Calculated properties

Pt6NbAl8 (#162), widely separated impurity pair; BLYP; density of states within about 0.4 eV of the Fermi level 0.378 states/eV per atom
La2Ir3CuAl4 (#21); OFR2; density of states within about 0.4 eV of the Fermi level 0.687 states/eV per atom
ordered YAs0.25Sb0.75 (#65), Si substitutional on As, substitution level 1/4; MVS; density of states within about 0.4 eV of the Fermi level 0.153 states/eV per atom
ScTi3In3 (#176); SG4; density of states within about 0.4 eV of the Fermi level 1.045 states/eV per atom
ordered Ba0.5Sr0.5 (#194); r2SCAN+SOC; density of states within about 0.4 eV of the Fermi level 1.481 states/eV per atom
SrPt3P (#12); WC; density of states within about 0.4 eV of the Fermi level 0.404 states/eV per atom
Sr2CaV2O7 (#38); HSE06; density of states within about 0.4 eV of the Fermi level 0.227 states/eV per atom
NiSi (Pmmn), Al substituting for Si, 25% Al; SCAN; density of states within about 0.4 eV of the Fermi level 0.205 states/eV per atom